Calculated properties

compound	space group	theory	result
K4FeP2S8	P-1	r2SCAN+rVV10	mean Bader charge (K) 0.84 e; mean Bader charge (Fe) 0.82 e; mean Bader charge (P) 1.55 e; mean Bader charge (S) -0.91 e
K2GeO3	Cmc21	r2SCAN meta-GGA	mean Bader charge (K) 0.85 e; mean Bader charge (Ge) 2.40 e; mean Bader charge (O) -1.37 e